First-principles data

RuAl(110) slab with one Si atom substituted at the Ru site 2.1 Å below its Al/Ru-terminated surface / r2SCAN+rVV10 on rescaled rev-vdW-DF2 geometries (remark: the same calculation in rev-vdW-DF2 missed its lab check on pure metals; the slab may have a lower magnetic state) / substitution energy of Si for Ru relative to bulk Si and bulk Ru: 0.04 eV / segregation energy relative to the equivalent site 4.2 Å below the surface (negative if this site is favored): -0.67 eV
one platinum atom incorporated in MnP-type RhSi at the rhodium lattice site 0.5 Å below the (011) surface terminated by silicon, axes b < a < c / rev-vdW-DF2 (remark: this method missed its lab check on pure metals) / substitution energy of Pt for Rh relative to bulk Pt and bulk Rh: -0.08 eV / segregation energy relative to the equivalent site 3.3 Å below the surface (negative if this site is favored): -0.20 eV
Co/Si-terminated CoSi(100) with one Si atom in the outermost plane replaced by F, F relaxes off the site / BEEF-vdW on rescaled rev-vdW-DF2 geometries (remark: the same calculation in rev-vdW-DF2 missed its lab check on pure metals; the clean slab may be magnetic) / formation energy of substitutional F on the Si site relative to HF(g) − 1/2 H2(g) and Si(s): 1.44 eV
substitutional Al on the Si site 0.5 Å below the Si/Ti-terminated C54-TiSi2(131) surface, axes a < b < c / r2SCAN+rVV10 on rescaled rev-vdW-DF2 geometries (remark: the same calculation in rev-vdW-DF2 missed its lab check on pure metals) / substitution energy of Al for Si relative to bulk Al and bulk Si: 0.05 eV / segregation energy relative to the equivalent site 4.6 Å below the surface (negative if this site is favored): -0.35 eV